Calculated properties

the gas-phase dissociative ionization e⁻ + ZrCpH2 → ZrCpH⁺ + H + 2 e⁻; PBE0-D3(BJ)//ωB97X-D3(BJ) (remark: not checked against measurements); thermochemical threshold energy at 0 K 8.79 eV